Computed values

## H transfer to the surface (SiH2I2* → SiHI2* + H*) on the Si-terminated NbSi2(10-12) slab with a preadsorbed F layer of 16.3 atoms nm⁻², 1.53 nm² cell
harmonic transition-state theory on optB88-vdW//rev-vdW-DF2 results
remark: the same calculation in rev-vdW-DF2 missed its lab check on clean surfaces' barriers; the surface itself rearranges; it may split as it lands; the layer has a lower arrangement that the search missed; the layer rearranges into a higher form than its reference, and a lower one may exist; may include a further rebuilding of the surface; only an estimate, as no saddle converged
log10 of the forward rate constant in s⁻¹ (200 °C): -9.9
log10 of the forward rate constant in s⁻¹ (300 °C): -5.9
log10 of the forward rate constant in s⁻¹ (400 °C): -3.1